r2SCAN+D3(BJ) gives rhombohedral ZnCdSn2O6 in R3 a mean electronic relative permittivity of 4.417 and a long-wavelength refractive index (mean over directions) of 2.102.